Calculated properties

Q: What does DFT-r2SCAN give for Pd5Pt4Zn (Pmmm)?
A: The magnetic moment per atom is 0.1 μ_B/atom.

Q: What does DFT-r2SCAN give for cubic Fe21Zr2B6 (Fm-3m, cubic)?
A: The magnetic moment per atom is 1.7 μ_B/atom.

Q: What does DFT-r2SCAN give for orthorhombic Co6VTi5 (Immm, orthorhombic)?
A: The magnetic moment per atom is 0.6 μ_B/atom.

Q: What does DFT-r2SCAN give for cubic ZnNiCoMn (F-43m, cubic)?
A: The magnetic moment per atom is 1.2 μ_B/atom.